Compound, Symmetry, Functional, Overall uniaxial spin fraction at the conduction band minimum in r²SCAN [%], Valley splitting at the valence band maximum (r2SCAN) [meV]
LiSnF3, R3m, r²SCAN with spin-orbit coupling, 41, 0.000